DFT results

monolayer NbOClBr in the NbOI2 structure with alternating Cl and Br bridges and metal–metal dimers across the Cl bridges, polarization flipped uniformly across the cell, lattice held fixed, s = path length covering all atoms by r2SCAN+rVV10 (remark: not checked against measurements) => metal polar displacement along the M–O chain axis at s = 0.04 Å 0.11 Å, metal polar displacement along the M–O chain axis at s = 0.09 Å 0.08 Å, metal polar displacement along the M–O chain axis at s = 0.14 Å 0.05 Å, metal polar displacement along the M–O chain axis at s = 0.2 Å 0.01 Å, metal polar displacement along the M–O chain axis at s = 0.25 Å 0.00 Å